Computed values

* InSbTeSe2, sheet: GGA-PBEsol mixing enthalpy ΔH_mix with respect to InSbSe3 and InSbTe3 in the same 2D structure 3.150 meV atom⁻¹
* InSb (indium monoantimonide) in #59, (010) surface, 15.2 Å thick layer: WC (remark: doubtful: it includes the strain energy of another functional's geometry) specific surface energy 0.37 J/m²
* Bi3SbTe6, neutral antisite Sb on the Bi sublattice (site 1 of 3) in a sheet, cell size N_atoms = 20: r²SCAN computed largest E_g near the Fermi energy 1.000 eV, computed HOMO-LUMO energy gap ΔE_HL 1.000 eV
* CGeSi4 in #2: PET-OMAD-S (machine-learned potential) polycrystalline shear wave velocity 4.523 km/s, θ_D from elastic constants 585.4 K
* In3W in #225: GGA-PBE D_calc 10.10 g cm⁻³, average nearest-neighbor distance 3.044 Å, a-axis lattice constant 7.029 Å, mean nearest-neighbour (NN) distance of tungsten for a coordination number of 8 3.044 Å, mean nearest-neighbour (NN) distance of indium for a coordination number of 8 3.044 Å
* ordered TiSi0.5Ge0.5 in #47: GGA-PBEsol density of states within about 0.4 eV of the Fermi energy 0.634 states/eV per atom
* w-boron nitride in #186: HSE computed bandgap 6.55 eV; vs observed: BN (hexagonal, P63/mmc): band gap 6.4 eV (approximate)
* (0001)-oriented Ir2Ru surface in #164, 13.4 Å thick layer: PET-OMat-S (machine-learned potential) specific surface energy 2.01 J/m²
* S3Se2TeW3 in #8, 2D sheet, 1-layer-thick film: HSE06@PBE computed bandgap 2.09 eV
* (001)-oriented pyrite-type silicon diphosphide surface, 11.4 Å thick layer: r²SCAN computed bandgap 0.00 eV; vs observed: bulk SiP2 (phase not stated): band gap 2.0 eV
* SrGa2 (strontium digallide) in #191, substitutional Ca on the Sr site, substitution level 1/8: GGA-PBE energy of substitution 0.13 eV
* NaHg2SI in P4/mmm: GGA-PBEsol (remark: doubtful: it includes the strain energy of another functional's geometry) formation energy -0.46 eV atom⁻¹